When Ti at the vanadium position (Ti_V) (5-fold site) in N3V4 (I4/mmm) (1 in 20) is calculated with r2SCAN+rVV10, the density of electronic states g(E) within roughly 0.4 eV on either side of the Fermi level is 0.594 states/eV per atom.

When a neutral Ca-on-La antisite in BaCaLa (P4/nmm) (24-atom cell) is calculated with HSE12s, the density of electronic states g(E) within roughly 0.4 eV on either side of the Fermi level is 1.273 states/eV per atom.

When BCo2GeY (100) (I4mm) (7.4 Å film) is calculated with r²SCAN, the γ_surf is 2.12 J/m2.

When Ba at the La position (Ba_La) in AgGaLa4 (P4/mcc) (1 in 16) is calculated with r2SCAN+SOC, the density of electronic states g(E) within roughly 0.4 eV on either side of the Fermi level is 1.169 states/eV per atom.